CuAlGaO4 (space group Imma) by r2SCAN -> net magnetic moment μ 0.1 Bohr magnetons per atom